{"formula": "NiCl2(10-14) with one added NiCl2 unit", "case": "added Ni atom (originally bonded to 4 Cl) carrying 1 DME (DME = 1,2-dimethoxyethane), cell area 1.44 nm²", "xc": "r2SCAN+rVV10", "Bader charge of the Ni atom [e]": 1.15, "total ligand charge by Bader partitioning [e]": 0.12, "Δz of the Ni atom (positive outward) [angstrom]": 0.44, "shortest nickel–surface bond length [angstrom]": 2.26, "number of bonds anchoring the nickel atom to the surface that remain": 2}
{"formula": "hexagonal molybdenum ditelluride", "case": "Ni-for-Mo substitution (Ni_Mo)", "xc": "r2SCAN+rVV10", "remark": "this charge state isn't settled", "Bader charge on Ni for defect charge state q = 0 [e]": 0.07, "Bader charge on Ni for defect charge state q = -1 [e]": 0.06, "Bader charge on Ni for defect charge state q = -2 [e]": 0.04}